DFT-PBEsol run on tetragonal B2CS(110) slab [I-42d], 8.8 Å thick layer finished: surface energy σ = 1.8 J/m2
MACE-MPA-0 (machine-learned potential) run on tetragonal RuIr2Co(100) slab [I4/mmm], 5.6 Å thick layer finished: surface energy σ = 2.8 J/m2